crystal; space group; system; functional; remark; dissociation barrier of adsorbed H₂S (RPBE) [eV]; RPBE energy of the H₂S dissociation transition state relative to the gas-phase molecule and clean surface [eV]
Tb5Pd2Sb; I4/mcm; (001) surface; RPBE; on the Sb side of (001), S next to Tb, H to Sb and Tb; 0.12; -0.288